Computed values

An Al–vacancy defect pair ($\mathrm{Al_{Zn}}$–$\mathrm{V_{Ga}}$) in indium gallium zinc oxide (P2/m, no. 10) (cation-ordered structure, total magnetic moment 1 μB for q = +1 and 0 μB for q = 0) was studied in DD-r²SCAN (remark: one charge is never the lowest (negative U); from an extrapolated curve; such barriers missed their lab check, and real ones can be far lower), where its classical hole-capture energy barrier from the crossing of the configuration-coordinate curves, initial charge 0 equals 0.12 eV. Within HISS, Rh at the Hf position in ordered Hf$_{0.5}$Zr$_{0.5}$O$_2$ (Pc, no. 7) (spin-polarized, total moment 1 μB at charge state -4 and 0 μB at charge state -5, not the lowest-energy structure but a metastable one at charge state -5) (remark: it has rearranged away from the named sites; one charge is never the lowest (negative U); such barriers missed their lab check, and real ones can be far lower) is found to have a classical barrier for electron capture at charge state -4 (configuration-coordinate diagram) of 0.11 eV and a Marcus-theory energy barrier to electron capture, initial charge -4 of 0.11 eV. Within hybrid DFT (HSE06), a Fe–vacancy defect pair ($\mathrm{Fe_{Ga}}$–$\mathrm{V_{N}}$) in wurtzite gallium mononitride (P6$_3$mc, no. 186) (spin-polarized, total moment 5 μB at charge state +3 and 4 μB at charge state +2, not the lowest-energy structure but a metastable one at charge state +2) (remark: such barriers missed their lab check, and real ones can be far lower) is found to have a classical hole-capture energy barrier from the crossing of the configuration-coordinate curves, initial charge +2 of 0.12 eV and a Marcus barrier for hole capture in charge state +2 of 0.12 eV. Sr at the Ga position in monoclinic gallium sesquioxide (Ga site in a shell of 6 O, mean radius 2.00 Å, charge states 0 and -1 with net moments of 1 μB and 0 μB respectively) was studied in DFT (r2SCAN) (remark: the same atoms are lower as another defect; the host also self-traps holes; from an extrapolated curve; such barriers missed their lab check, and real ones can be far lower), where its classical hole-capture energy barrier from the crossing of the configuration-coordinate curves, initial charge -1 equals 0.04 eV and its Marcus barrier for hole capture in charge state -1 equals 0.09 eV. A Zr–vacancy defect pair ($\mathrm{Zr_{Si}}$–$\mathrm{V_{Si}}$) in low quartz (silicon(IV) oxide) (spin-polarized, total moment 0 μB at charge state -2 and 1 μB at charge state -3, not the lowest-energy structure but a metastable one at charge state -2) was studied in DD-r²SCAN (remark: it has rearranged away from the named sites; the same atoms are lower as another defect; a lower electronic state was found; one charge is never the lowest (negative U); an unsure charge correction; one vibration describes it poorly; such barriers missed their lab check, and real ones can be far lower), where its classical barrier for electron capture at charge state -2 (configuration-coordinate diagram) equals 0.03 eV and its Marcus-theory energy barrier to electron capture, initial charge -2 equals 0.00 eV. Within DD-r²SCAN, N on O's site in anatase TiO2 (I41/amd) (net spin 0 μB at charge +5 and 1 μB at charge +4) (remark: it has rearranged away from the named sites; one charge is never the lowest (negative U); the host also self-traps holes; such barriers missed their lab check, and real ones can be far lower) is found to have a classical hole-capture energy barrier from the crossing of the configuration-coordinate curves, initial charge +4 of 0.10 eV and a Marcus barrier for hole capture in charge state +4 of 0.09 eV. Within DFT (r2SCAN), Cr at the Ti position in tetragonal strontium titanium trioxide (M$_{tot}$ = 1 μ_B at q = +1, M$_{tot}$ = 2 μ_B at q = 0) (remark: the carrier changes its orbital on the way; depends on the cell's size; may include a distortion of the host itself; such barriers missed their lab check, and real ones can be far lower) is found to have a classical barrier for electron capture at charge state +1 (configuration-coordinate diagram) of 0.10 eV, a Marcus-theory energy barrier to electron capture, initial charge +1 of 0.12 eV and a Marcus barrier for hole capture in charge state 0 of 0.01 eV. A P interstitial in cubic indium monophosphide (F$\bar{4}$3m, no. 216) (M$_{tot}$ = 1 μ_B at q = 0, M$_{tot}$ = 0 μ_B at q = -1) was studied in HISS (remark: such barriers missed their lab check, and real ones can be far lower), where its classical barrier for electron capture at charge state 0 (configuration-coordinate diagram) equals 0.06 eV, its Marcus-theory energy barrier to electron capture, initial charge 0 equals 0.02 eV and its Marcus barrier for hole capture in charge state -1 equals 0.88 eV. A C interstitial in diamond (carbon) (spin-polarized, total moment 1 μB at charge state -1 and 0 μB at charge state -2, not the lowest-energy structure but a metastable one at charge state -2) was studied in DFT (r2SCAN) (remark: one charge would lose its carrier to a band; such barriers missed their lab check, and real ones can be far lower), where its classical barrier for electron capture at charge state -1 (configuration-coordinate diagram) equals 0.84 eV and its Marcus-theory energy barrier to electron capture, initial charge -1 equals 0.92 eV. Within DD-r²SCAN, interstitial Rh in zinc-blende GaAs (F-43m) (net spin 1 μB at charge 0 and 0 μB at charge -1) (remark: one vibration describes it poorly; such barriers missed their lab check, and real ones can be far lower) is found to have a classical barrier for electron capture at charge state 0 (configuration-coordinate diagram) of 0.01 eV and a Marcus-theory energy barrier to electron capture, initial charge 0 of 0.00 eV. Within DD-r²SCAN, C at the O position in ferroelectric orthorhombic hafnium(IV) oxide (O site, CN = 4 (Hf), d$_{avg}$ = 2.18 Å, M = 0 μB (q = +2), 1 μB (q = +1), metastable at q = +1) (remark: it has rearranged away from the named sites; from an extrapolated curve; such barriers missed their lab check, and real ones can be far lower) is found to have a classical barrier for electron capture at charge state +2 (configuration-coordinate diagram) of 0.16 eV. Within DD-r²SCAN, a N interstitial in cubic boron nitride (M$_{tot}$ = 2 μ_B at q = +1, M$_{tot}$ = 1 μ_B at q = 0) (remark: such barriers missed their lab check, and real ones can be far lower) is found to have a classical hole-capture energy barrier from the crossing of the configuration-coordinate curves, initial charge 0 of 1.18 eV and a Marcus barrier for hole capture in charge state 0 of 1.00 eV. Within hybrid DFT (HSE06), a Ga–vacancy defect pair ($\mathrm{Ga_{Al}}$–$\mathrm{V_{N}}$) in wurtzite aluminium nitride (P6$_3$mc, no. 186) (spin-polarized, total moment 0 μB at charge state -1 and 1 μB at charge state -2, not the lowest-energy structure but a metastable one at charge state -1) (remark: a lower electronic state was found; the carrier changes its orbital on the way; such barriers missed their lab check, and real ones can be far lower) is found to have a classical barrier for electron capture at charge state -1 (configuration-coordinate diagram) of 0.07 eV and a Marcus-theory energy barrier to electron capture, initial charge -1 of 0.05 eV. An O interstitial in monoclinic zirconium(IV) oxide (M$_{tot}$ = 0 μ_B at q = 0, M$_{tot}$ = 1 μ_B at q = -1) was studied in hybrid DFT (HSE06) (remark: a lower electronic state was found; one charge is never the lowest (negative U); one vibration describes it poorly; from an extrapolated curve; such barriers missed their lab check, and real ones can be far lower), where its classical barrier for electron capture at charge state 0 (configuration-coordinate diagram) equals 0.19 eV and its Marcus-theory energy barrier to electron capture, initial charge 0 equals 0.07 eV. Sc on Ce's site in ceria (CeO2) (Fm-3m) (net spin 3 μB at charge +2 and 2 μB at charge +1) was studied in hybrid DFT (HSE06) (remark: the same atoms are lower as another defect; from an extrapolated curve; such barriers missed their lab check, and real ones can be far lower), where its classical barrier for electron capture at charge state +2 (configuration-coordinate diagram) equals 0.52 eV, its Marcus-theory energy barrier to electron capture, initial charge +2 equals 0.68 eV, its classical hole-capture energy barrier from the crossing of the configuration-coordinate curves, initial charge +1 equals 0.04 eV and its Marcus barrier for hole capture in charge state +1 equals 0.06 eV. Within DFT (r2SCAN), Pd at the Ga position in CuAu-I ordered In$_{0.5}$Ga$_{0.5}$As (P$\bar{4}$m2, no. 115) (M$_{tot}$ = 0 μ_B at q = +1, M$_{tot}$ = 1 μ_B at q = 0) (remark: from an extrapolated curve; such barriers missed their lab check, and real ones can be far lower) is found to have a classical barrier for electron capture at charge state +1 (configuration-coordinate diagram) of 0.22 eV. Within DD-r²SCAN, La at the Hf position in zircon-type hafnium(IV) silicate (M$_{tot}$ = 2 μ_B at q = +1, M$_{tot}$ = 1 μ_B at q = 0) (remark: the carrier changes its orbital on the way; from an extrapolated curve; such barriers missed their lab check, and real ones can be far lower) is found to have a classical hole-capture energy barrier from the crossing of the configuration-coordinate curves, initial charge 0 of 0.04 eV. Within DFT (r2SCAN), Te at the O position in B4 zinc monoxide (M$_{tot}$ = 0 μ_B at q = +2, M$_{tot}$ = 1 μ_B at q = +1) (remark: one vibration describes it poorly; one charge would lose its carrier to a band; from an extrapolated curve; such barriers missed their lab check, and real ones can be far lower) is found to have a classical barrier for electron capture at charge state +2 (configuration-coordinate diagram) of 0.02 eV. Within DD-r²SCAN, Os at the Sn position in rutile tin(IV) oxide (P4$_2$/mnm, no. 136) (spin-polarized, total moment 0 μB at charge state +2 and 1 μB at charge state +1, not the lowest-energy structure but a metastable one at charge state +1) (remark: a lower electronic state was found; such barriers missed their lab check, and real ones can be far lower) is found to have a classical barrier for electron capture at charge state +2 (configuration-coordinate diagram) of 0.73 eV, a Marcus-theory energy barrier to electron capture, initial charge +2 of 0.76 eV, a classical hole-capture energy barrier from the crossing of the configuration-coordinate curves, initial charge +1 of 0.10 eV and a Marcus barrier for hole capture in charge state +1 of 0.08 eV. Within hybrid DFT (HSE06), the complex formed by Cl at the C position and vanadium at the Si position in 4H-carborundum (P6$_3$mc, no. 186) (on the quasi-cubic site of C and the quasi-cubic site of Si, net spin 2 μB at charge +2 and 3 μB at charge +1) (remark: the spin is unsure; from an extrapolated curve; such barriers missed their lab check, and real ones can be far lower) is found to have a classical hole-capture energy barrier from the crossing of the configuration-coordinate curves, initial charge +1 of 1.30 eV. Rh at the Mg position in B1 magnesium monoxide (M$_{tot}$ = 1 μ_B at q = 0, M$_{tot}$ = 2 μ_B at q = -1) was studied in HISS (remark: the carrier changes its orbital on the way; such barriers missed their lab check, and real ones can be far lower), where its classical barrier for electron capture at charge state 0 (configuration-coordinate diagram) equals 0.14 eV, its Marcus-theory energy barrier to electron capture, initial charge 0 equals 0.17 eV and its Marcus barrier for hole capture in charge state -1 equals 1.66 eV. Interstitial N in α-Al2O3 (R-3c) (net spin 1 μB at charge 0 and 0 μB at charge -1, in a metastable form at charge -1) was studied in HISS (remark: such barriers missed their lab check, and real ones can be far lower), where its classical barrier for electron capture at charge state 0 (configuration-coordinate diagram) equals 1.53 eV, its Marcus-theory energy barrier to electron capture, initial charge 0 equals 1.45 eV and its Marcus barrier for hole capture in charge state -1 equals 1.12 eV. Within DD-r²SCAN, Ge at the La position in hexagonal lanthanum sesquioxide (P$\bar{3}$m1, no. 164) (spin-polarized, total moment 1 μB at charge state 0 and 0 μB at charge state -1, not the lowest-energy structure but a metastable one at charge state 0) (remark: one charge is never the lowest (negative U); such barriers missed their lab check, and real ones can be far lower) is found to have a classical barrier for electron capture at charge state 0 (configuration-coordinate diagram) of 0.60 eV and a Marcus-theory energy barrier to electron capture, initial charge 0 of 0.58 eV. Within HISS, P on Si's site in Si2N2O (Cmc21) (net spin 0 μB at charge -1 and 1 μB at charge -2) (remark: it has rearranged away from the named sites; one charge is never the lowest (negative U); one vibration describes it poorly; the carrier changes its orbital on the way; such barriers missed their lab check, and real ones can be far lower) is found to have a classical barrier for electron capture at charge state -1 (configuration-coordinate diagram) of 0.58 eV.